DFT results

[GGA-PBEsol] chalcopyrite silver selenogallate, +0.8% uniaxial strain along [110]: energy relative to the unstrained cell = 0.274 meV/atom, uniaxial stress, positive in tension = 0.452 GPa